Formula  Symmetry  Method  Remark  Bulk over shear modulus  Longitudinal sound speed [km/s]  Transverse sound speed [km/s]  Mean sound speed [km/s]  Debye temperature [K]  Minimum lattice thermal conductivity [W/(m K)]
CaFeB4  Pbam, no. 55  r2SCAN meta-GGA  metallic, and in good metals electrons carry most of the heat  0.99  10.2  6.71  7.35  1037  3.0
YNi4Ga6  P-6m2, no. 187  r2SCAN meta-GGA  metallic, and in good metals electrons carry most of the heat  2.67  5.05  2.52  2.83  346  0.95
NpSe2Br2  C2/m  r2SCAN+rVV10  -  1.82  2.24  1.26  1.40  133  0.27
K2SrCr2O8  R-3m, no. 166  r2SCAN meta-GGA  -  2.27  4.62  2.43  2.72  329  0.87
LaMgPd4Sn2  R-3m  r2SCAN meta-GGA  metallic, and in good metals electrons carry most of the heat  2.97  4.11  1.98  2.23  246  0.62
CaPt2ZnAl  I-4m2, no. 119  r2SCAN meta-GGA  metallic, and in good metals electrons carry most of the heat  3.89  3.95  1.73  1.95  219  0.59
La2MgRh4Ge3  P-4m2, no. 115  r2SCAN meta-GGA  metallic, and in good metals electrons carry most of the heat  3.60  4.61  2.08  2.34  262  0.69
Mg2PtSn2  C2/m, no. 12  r2SCAN meta-GGA  metallic, and in good metals electrons carry most of the heat  3.79  3.27  1.45  1.63  174  0.44
double perovskite Ca2AlTaO6  -  r2SCAN meta-GGA  -  1.70  7.71  4.42  4.91  656  1.9
CrIr8  I4/mmm  r2SCAN meta-GGA  metallic, and in good metals electrons carry most of the heat  1.51  5.56  3.29  3.65  450  1.2
Ba3SrBi2O9  P-3m1, no. 164  r2SCAN meta-GGA  -  1.99  4.84  2.65  2.96  345  0.87
CuU3O10  P-1, no. 2  r2SCAN meta-GGA  -  2.30  4.46  2.34  2.62  318  0.85